compound  functional  remark  energy of mixing from Ni and Pd in the Fm-3m structure [meV/atom]
L10 NiPd  GGA-PBE  doubtful: it includes the strain energy of another functional's geometry  34.44
L12 Ni3Pd  GGA-PBE  doubtful: it includes the strain energy of another functional's geometry  32.44